Computed values

compound & symmetry & case & method & remark & result \\
\hline
monoclinic Bi8 Hf1 In7 & C2 & close dopant pair & DFT-PBEsol & - & shortest distance between the two Hf atoms 3.679 Å \\
La2Rh2Bi & P4/mbm & (100) surface, 11.5 Å film & DFT-r2SCAN & doubtful & density of states within about 0.2 eV of the Fermi level 0.636 states/eV per atom \\
monoclinic ordered PtS$_{0.5}$SeTe$_{0.5}$ & P2$_{1}$ & 2D sheet, 3-layer stack & DFT-HSE06 & - & calculated smallest direct gap 1.534 eV; hole mass (harmonic mean over directions) 0.802 m_e \\
BaAg2Al2 & P4/nmm & (100) surface, 6.9 Å film & DFT-HSE06 & - & work function 3.12 eV \\